When (001)-oriented polar orthorhombic Hf0.5Zr0.5O2 (space group Pca2_1) between short-circuited oxygen-terminated IrO2(100) electrodes (8 cation planes thick, ordered alloy, rutile IrO2 strained to fit the film, abrupt single-domain model, polarization counted from cubic fluorite, polarized from bottom to top, with one O moved from the film's outermost layer into the electrode at the bottom interface, one per 79 Å², neutral cell) is calculated with PBEsol on r2SCAN+rVV10 geometries (remark: not checked against measurements; the defect is spread over several sites; an unfinished lab check has two electrodes in the wrong order; the film became distorted at an interface), the energy to move that O into the electrode is 5.36 eV.